DFT results

With DFT (r2SCAN), we obtain for Al3Fe4Ta(110) surface in P4/mmm (4.1 Å film) an average distance from each atom to its closest neighbor of 2.562 Å, a vertical distance between the film's topmost and bottommost nuclei of 3.014 Å and a shortest interatomic contact of 2.497 Å.

Calculations on a (100) slab of CdCoOS (about 11 Å thick (on the ordered crystal's own axes), with Pb for the outermost Cd) with DFT-PBEsol yield an average distance from each atom to its closest neighbor of 2.208 Å, a geometric thickness (center to center of the outermost atoms) of 9.958 Å and a substituent–host nearest-neighbor distance in the film of 2.713 Å.

With DFT (r2SCAN), we obtain for Ge4La3Pt2(010) surface in C2/m (8.7 Å film) an average distance from each atom to its closest neighbor of 2.652 Å, a vertical distance between the film's topmost and bottommost nuclei of 6.749 Å and a shortest interatomic contact of 2.438 Å.

Calculations on AsK2Pb2Sb(11-20) surface in P3m1 (8.8 Å film) with hybrid DFT (HSE06) yield an average distance from each atom to its closest neighbor of 3.004 Å, a vertical distance between the film's topmost and bottommost nuclei of 8.134 Å and a shortest interatomic contact of 2.667 Å.

Calculations on Ga3Ti2(110) surface in P4/m (13.2 Å film) with DFT (r2SCAN) yield an average distance from each atom to its closest neighbor of 2.653 Å, a vertical distance between the film's topmost and bottommost nuclei of 12.24 Å and a shortest interatomic contact of 2.610 Å.

With DFT-PBEsol, we obtain for Ag5PdSn2(11-20) surface in P3m1 (7.7 Å film) an average distance from each atom to its closest neighbor of 2.735 Å, a vertical distance between the film's topmost and bottommost nuclei of 7.224 Å and a shortest interatomic contact of 2.600 Å.

With DFT (r2SCAN), we obtain for CoNiZr4(100) surface in I422 (6.3 Å film) an average distance from each atom to its closest neighbor of 2.538 Å, a vertical distance between the film's topmost and bottommost nuclei of 4.957 Å and a shortest interatomic contact of 2.431 Å.

With DFT (r2SCAN), we obtain for GeHfPt(001) surface in Pnma (7.6 Å film) an average distance from each atom to its closest neighbor of 2.589 Å, a vertical distance between the film's topmost and bottommost nuclei of 6.427 Å and a shortest interatomic contact of 2.518 Å.

With DFT (r2SCAN), we obtain for GaHf2Nb(110) surface in P4/mmm (9.7 Å film) an average distance from each atom to its closest neighbor of 2.865 Å, a vertical distance between the film's topmost and bottommost nuclei of 7.588 Å and a shortest interatomic contact of 2.838 Å.

Calculations on the (100) surface of Co2Pt2Ni5 in C2/m (10.2 Å film) with DFT (r2SCAN) yield an average distance from each atom to its closest neighbor of 2.440 Å, a vertical distance between the film's topmost and bottommost nuclei of 9.505 Å and a shortest interatomic contact of 2.371 Å.

With DFT (r2SCAN), we obtain for AlFeMnMoV(11-20) surface in R3m (4.1 Å film) an average distance from each atom to its closest neighbor of 2.256 Å, a vertical distance between the film's topmost and bottommost nuclei of 2.493 Å and a shortest interatomic contact of 2.109 Å.

With DFT (r2SCAN), we obtain for AlMoN3Zr(110) surface in I4mm (6.5 Å film) an average distance from each atom to its closest neighbor of 2.027 Å, a vertical distance between the film's topmost and bottommost nuclei of 4.573 Å and a shortest interatomic contact of 1.964 Å.

With DFT (r2SCAN), we obtain for ordered Hf0.25Ti1.75N(010) surface in Imm2 (3.5 Å film) an average distance from each atom to its closest neighbor of 2.022 Å, a vertical distance between the film's topmost and bottommost nuclei of 2.578 Å and a shortest interatomic contact of 1.988 Å.

Calculations on Al4Cu5(110) surface in I4/mmm (16.7 Å film) with DFT (r2SCAN) yield an average distance from each atom to its closest neighbor of 2.534 Å, a vertical distance between the film's topmost and bottommost nuclei of 14.77 Å and a shortest interatomic contact of 2.505 Å.

Calculations on the (10-10) surface of LuRe2 in P63/mmc (9.2 Å film) with DFT (r2SCAN) yield an average distance from each atom to its closest neighbor of 2.702 Å, a vertical distance between the film's topmost and bottommost nuclei of 7.771 Å and a shortest interatomic contact of 2.490 Å.

Calculations on the (110) surface of WMoPd4 in P4/mmm (7.7 Å film) with DFT (r2SCAN) yield an average distance from each atom to its closest neighbor of 2.634 Å, a vertical distance between the film's topmost and bottommost nuclei of 5.923 Å and a shortest interatomic contact of 2.554 Å.

With DFT-PBEsol, we obtain for the (101) surface of PdFeOTe in P4/nmm (7.0 Å film) an average distance from each atom to its closest neighbor of 2.259 Å, a vertical distance between the film's topmost and bottommost nuclei of 6.256 Å and a shortest interatomic contact of 1.865 Å.

Calculations on Ga6Ir4Y(001) surface in I-42m (13.8 Å film) with DFT (r2SCAN) yield an average distance from each atom to its closest neighbor of 2.502 Å, a vertical distance between the film's topmost and bottommost nuclei of 12.80 Å and a shortest interatomic contact of 2.394 Å.

With DFT (r2SCAN), we obtain for Rh3Y2Zr(10-10) surface in P-3m1 (8.2 Å film) an average distance from each atom to its closest neighbor of 2.746 Å, a vertical distance between the film's topmost and bottommost nuclei of 6.964 Å and a shortest interatomic contact of 2.682 Å.

With DFT (r2SCAN), we obtain for the (100) surface of BaMnFeAs2 in I-4m2 (5.9 Å film) an average distance from each atom to its closest neighbor of 2.572 Å, a vertical distance between the film's topmost and bottommost nuclei of 4.463 Å and a shortest interatomic contact of 2.332 Å.

With DFT (r2SCAN), we obtain for BaSn5Te6(010) surface in C2/m (6.8 Å film) an average distance from each atom to its closest neighbor of 3.122 Å, a vertical distance between the film's topmost and bottommost nuclei of 4.591 Å and a shortest interatomic contact of 3.091 Å.

Calculations on a (10-10) slab of Cu3Ga2Pd4 (about 7 Å thick (on the ordered crystal's own axes), with Zn for the outermost Cu) with DFT-PBEsol yield an average distance from each atom to its closest neighbor of 2.513 Å, a geometric thickness (center to center of the outermost atoms) of 5.771 Å and a substituent–host nearest-neighbor distance in the film of 2.475 Å.

With DFT (r2SCAN), we obtain for BeHfSi(11-20) surface in P6_3/mmc (7.4 Å film) an average distance from each atom to its closest neighbor of 2.340 Å, a vertical distance between the film's topmost and bottommost nuclei of 5.781 Å and a shortest interatomic contact of 2.126 Å.

Calculations on the (110) surface of BaVS3 in Cmc21 (17.2 Å film) with DFT-PBEsol yield an average distance from each atom to its closest neighbor of 2.440 Å, a vertical distance between the film's topmost and bottommost nuclei of 15.33 Å and a shortest interatomic contact of 2.191 Å.

Calculations on the (100) surface of YIr4Ge6 in I-42m (9.9 Å film) with DFT (r2SCAN) yield an average distance from each atom to its closest neighbor of 2.476 Å, a vertical distance between the film's topmost and bottommost nuclei of 8.909 Å and a shortest interatomic contact of 2.367 Å.

With DFT-PBEsol, we obtain for B2Hf2Mn(101) surface in P4/mbm (5.8 Å film) an average distance from each atom to its closest neighbor of 2.114 Å, a vertical distance between the film's topmost and bottommost nuclei of 5.090 Å and a shortest interatomic contact of 1.714 Å.

Calculations on GePtZr(001) surface in Pnma (3.8 Å film) with DFT (r2SCAN) yield an average distance from each atom to its closest neighbor of 2.586 Å, a vertical distance between the film's topmost and bottommost nuclei of 2.314 Å and a shortest interatomic contact of 2.508 Å.

Calculations on PdZn3(100) surface in I4/mmm (5.5 Å film) with DFT (r2SCAN) yield an average distance from each atom to its closest neighbor of 2.604 Å, a vertical distance between the film's topmost and bottommost nuclei of 3.743 Å and a shortest interatomic contact of 2.528 Å.

With DFT (r2SCAN), we obtain for the (100) surface of Cd2SeTe in Pmn21 (8.9 Å film) an average distance from each atom to its closest neighbor of 2.661 Å, a vertical distance between the film's topmost and bottommost nuclei of 7.446 Å and a shortest interatomic contact of 2.600 Å.

With DFT (r2SCAN), we obtain for Al2Ti(010) surface in Pmmn (9.4 Å film) an average distance from each atom to its closest neighbor of 2.760 Å, a vertical distance between the film's topmost and bottommost nuclei of 7.611 Å and a shortest interatomic contact of 2.751 Å.

Calculations on MoNTa(101) surface in P4/nmm (8.6 Å film) with DFT (r2SCAN) yield an average distance from each atom to its closest neighbor of 2.132 Å, a vertical distance between the film's topmost and bottommost nuclei of 7.456 Å and a shortest interatomic contact of 2.004 Å.

With DFT (r2SCAN), we obtain for the (0001) surface of Pd2Se3 in R-3c (10.9 Å film) an average distance from each atom to its closest neighbor of 2.542 Å, a vertical distance between the film's topmost and bottommost nuclei of 8.480 Å and a shortest interatomic contact of 2.516 Å.